Computed values

Cu2ZnGeSeS3 (Cm), (100) face | r2SCAN (remark: may be polar) | E_surf: 0.6 J/m2
Dy3Ni3Ga8 (Immm) | r2SCAN (remark: 4f moments left out) | total magnetic moment per atom: 0.0 μ_B/atom
MgGe(BO3)2 (R-3) | r²SCAN+U | G-modulus: 107 GPa | Young modulus: 265 GPa
TiTe4 (P4/mcc) | r2SCAN | calculated E_gap: 0.0 eV
Sr7Nb6O21 (R-3) | r²SCAN+rVV10 | formation energy per atom: -3.2 eV per atom
K2CeMnO4 (P2/c) | r²SCAN+U | bulk modulus K: 83 GPa
ZrCu2P2 (P-3m1), (10-11) face | r2SCAN | work function φ: 4.2 eV
Rb2Se2 (P-62m) | r2SCAN | formation energy per atom: -1.1 eV per atom
Ba7Al4Ge9 (Fmm2), (131) face | r2SCAN | E_surf: 0.6 J/m2
ordered Li2Mg0.5Hg0.5 (P2_1/m) | r2SCAN | G-modulus: 12 GPa | Young modulus: 32 GPa
LuCrB4 (Pbam) | r²SCAN+rVV10 | average volume per atom: 9 A^3/atom
KBa3Pt8 (R3m) | r2SCAN | bulk modulus K: 116 GPa